| compound | case | method | remark | quadrupolar coupling constant of ⁹¹Zr [MHz] |
|---|---|---|---|---|
| m-ZrO2 | F_O-N_O associate, charge -1, spin 1/2, on the O site with 4 Zr at a mean 2.21 Å and the O site with 3 Zr at a mean 2.09 Å, about C1 symmetry, nucleus: Zr with 6 O at 2.10 to 2.30 Å and 1 F at 2.18 Å, with the most spin | PBEsol on HSE06 geometries | not checked against measurements | -18.5 |